MgCdHg2Te4 [R3m], Al substituting for Cd, 1 in 4
functional: r²SCAN
cell length a: 4.655 angstrom
cell length c: 44.82 angstrom
mean distance between the dopant and its 4 nearest neighbours: 2.696 angstrom
change in average atomic volume: 0.114 %

Ga2Cu2ScMg [P-3m1]
functional: vdW-DF3-opt1
density of states within about 0.2 eV of the Fermi energy: 0.447 states/eV per atom

Zn6CdSe7 [R3m], neutral oxygen interstitial defect (O_{i}), 42-atom simulation cell
functional: HSE06
calculated largest gap near EF: 1.937 eV
calculated energy gap between occupied and unoccupied states: 1.937 eV

AgZnGaS3 [Cm], (010) surface, 7.6 Å film
functional: LDA
remark: doubtful: it includes the strain energy of another functional's geometry
E_surf: 0.52 J/m2

K2NiF4-type RuSr2O4(001) slab, 12.7 Å thin film
functional: r²SCAN
E_surf: 0.80 J/m2

Ba3V2O3S4 [P63]
functional: TM
density of states within about 0.4 eV of the Fermi energy: 0.201 states/eV per atom
spin polarization near the Fermi level: 82.90 %
largest on-site spin moment: 1.747 μ_B

monoclinic BiBa2SbO6(010) slab, 6.0 Å thin film
functional: BEEF-vdW
conduction band minimum below the vacuum level: 3.12 eV

W5MoSrS8 [P1]
functional: GGA-PBEsol
calculated band gap: 0.00 eV

Ru2Ca2O7 [I41/amd], ruthenium-site lead (PbRu), 1 of 8 replaced
functional: GGA-PBEsol
density of states within about 0.4 eV of the Fermi energy: 0.659 states/eV per atom

β-SrSi2 [I41/amd]
functional: GGA-PBEsol
density of states within about 0.4 eV of the Fermi energy: 0.290 states/eV per atom

RhCu4Zn5 [P4/mmm]
functional: r²SCAN
ΔEf: -0.18 eV per atom

RuTaPb2O6(11-20) slab [R-3], 8.5 Å thin film
functional: HSE06
VBM depth below vacuum: 5.68 eV